[PBEsol] Ru2Si (ruthenium silicide) (C2/m), (100) face, 9.7 Å thick layer: near-Fermi-level density of states (DOS, window half-width ≈ 0.2 eV) = 0.823 states/eV per atom
[MS-B86bl] intermetallic Rh2NiAl3 (P4/mmm): near-Fermi-level density of states (DOS, window half-width ≈ 0.2 eV) = 0.400 states/eV per atom
[PET-OMAD-S (machine-learned potential)] GaSiO3 (P-31m), (11-20) face, 7.0 Å thick layer: surface formation energy = 1.18 J m⁻²
[PBEsol] CaY2As2 (calcium yttrium arsenide) (P4/mbm): V/N = 23.6 Å3/atom
[HSE03] SnSi15 (P3m1): near-Fermi-level density of states (DOS, window half-width ≈ 0.4 eV) = 0.049 states/eV per atom
[MS-B86bl] intermetallic Y3Pd2Al (P4/mmm) (remark: doubtful: it includes the strain energy of another functional's geometry): E_form = -0.74 eV per atom
[r²SCAN+SOC] Li2AuSn2 (I41/amd), (001) surface, 9.8 Å film: vacuum work function = 3.96 eV
[rVV10] Cu2SnCl6 (R3), sheet, 2 layers: hole effective mass (harmonic mean over directions) = 1.574 mₑ